* YScCu₂O₂Se₂ [P4mm], neutral Cu_Se (site 2 of 2), supercell of 32 atoms: r²SCAN average displacement of first-nearest-neighbor atoms away from the defect site -0.087 angstrom, maximum host-atom displacement 0.101 angstrom
* SrAu4ZnIn [I-4m2]: HISS calculated Eg 0.0 eV